At the r2SCAN+U level, O$_{4}$TaTi (No. 109) shows a compression modulus of 225 GPa.
According to r2SCAN, Rb2MgI4 (P21/m) has a calculated lowest direct bandgap of 4.31 eV and a bandgap calculated with spin–orbit coupling (SOC) of 4.08 eV.